DFT results

| compound | case | functional | remark | result |
|---|---|---|---|---|
| F-43m 3C-SiC with 1.56% Tl occupancy of the C site (7.6×10²⁰ cm⁻³) | neutral dopants in a periodic supercell, undoped r2SCAN lattice parameters, without SOC | TASK on r2SCAN geometries | not checked against measurements | theoretical E − E_VBM of the second-lowest majority-spin impurity band in the gap, band average 1.67 eV; theoretical bottom of the second-lowest majority-spin impurity band in the gap above the valence band edge 1.48 eV; theoretical top of the second-lowest majority-spin impurity band in the band gap, measured from the valence-band maximum 1.86 eV; occupation fraction of the 2nd-lowest majority-spin gap-state band 100 %; fraction of the second-lowest majority-spin impurity band in the gap localized on Tl 31 %; weight of the second-lowest majority-spin in-gap impurity band on the atoms neighboring Tl 23 % |
| BN in the cubic F-43m structure with 3.12% of the N atoms replaced by Si (2.7×10²¹ cm⁻³) | regular array of uncharged dopant atoms, r2SCAN-optimized cell of the undoped host, site point group 3m, spin-orbit effects omitted | HSE06 on r2SCAN geometries | not checked against measurements; another form is close in energy, and other methods may prefer it | theoretical E − E_VBM of the second-lowest majority-spin impurity band in the gap, band average 1.86 eV; theoretical bottom of the second-lowest majority-spin impurity band in the gap above the valence band edge 1.71 eV; theoretical top of the second-lowest majority-spin impurity band in the band gap, measured from the valence-band maximum 2.10 eV; occupation fraction of the 2nd-lowest majority-spin gap-state band 100 %; fraction of the second-lowest majority-spin impurity band in the gap localized on Si 26 %; weight of the second-lowest majority-spin in-gap impurity band on the atoms neighboring Si 31 % |
| 1.4×10²¹ cm⁻³ O-doped GaAlAs2 (P-4m2 host, As-site dopant fraction 6.25%) | ordered alloy, periodic array of neutral dopants, at the undoped r2SCAN lattice, site symmetry mm2, no spin-orbit coupling | LAK on r2SCAN geometries | not checked against measurements; another form is close in energy, and other methods may prefer it | theoretical E − E_VBM of the second-lowest majority-spin impurity band in the gap, band average 1.68 eV; theoretical bottom of the second-lowest majority-spin impurity band in the gap above the valence band edge 1.50 eV; theoretical top of the second-lowest majority-spin impurity band in the band gap, measured from the valence-band maximum 1.91 eV; occupation fraction of the 2nd-lowest majority-spin gap-state band 0.0 %; fraction of the second-lowest majority-spin impurity band in the gap localized on O 4 %; weight of the second-lowest majority-spin in-gap impurity band on the atoms neighboring O 49 % |